Calculated properties

tetragonal Cr₃FeS₄ (space group I4̄2m); HSE06 hybrid DFT; net magnetic moment μ 1.75 Bohr magnetons per atom
Pd12CoSn3 (space group P4/mmm); r2SCAN meta-GGA; calculated band gap 0.00 eV
hexagonal MoTe₂ (molybdenum ditelluride) (space group P6₃mc), same cell size and shape as TiTe₂; rev-vdW-DF2; calculated band gap 0.00 eV; vs expt.: unstrained MoTe2 (phase not stated): band gap = 1.0 eV (approximate)
orthorhombic BaPdS₂ (space group Cmcm), (001) biaxial strain, ε_∥ = -3%, ε_⊥ = 0; SevenNet-0 (machine-learned potential); strain energy 14.44 meV/atom; mean biaxial stress (tension positive) -3.240 GPa
Ru3Pt2NiAl2 (space group P4/mmm); DFT-LDA; electronic DOS in a window of about ±0.2 eV centered on the Fermi energy 0.951 states/eV per atom
trigonal Ge₉Si₂C (space group P3m1); r2SCAN meta-GGA; formation enthalpy 0.25 eV atom⁻¹
trigonal ZrCr₂SiC₄ (space group P3m1); MS2; electronic DOS in a window of about ±0.2 eV centered on the Fermi energy 0.467 states/eV per atom
tetragonal Pd₂Pt₂Al (space group I4/mmm); SCAN+rVV10; electronic DOS in a window of about ±0.2 eV centered on the Fermi energy 0.865 states/eV per atom
monoclinic InGaAlSb₃ (space group Cm), +3% uniaxial strain parallel to [001]; GW (G0W0 from r2SCAN); calculated lowest direct band-gap energy E_dir 0.977 eV
orthorhombic Ni₂AlB₂ (space group Cmmm); RPA@PBEsol (remark: doubtful: it includes the strain energy of another functional's geometry); formation enthalpy -0.16 eV atom⁻¹
hexagonal SrOs₂O₆ (space group P6₃/mcm); DFT (PBEsol); C44 28.16 GPa; ν_VRH 0.357; aggregate compressional wave velocity V_P 4.397 km/s; transverse elastic wave velocity in the polycrystal 2.072 km/s; Debye temperature (elastic) 288.3 K
TiCo (space group P4/mmm), on the lattice of TiIr; PBEsol+SOC; electronic DOS in a window of about ±0.2 eV centered on the Fermi energy 1.396 states/eV per atom; largest on-site spin moment 0.002 Bohr magnetons